First-principles data

Calculations on SrPdZnGe$_2$ (I-4m2) with PBEsol yield a ΔH$_f$ of -0.64 eV/atom.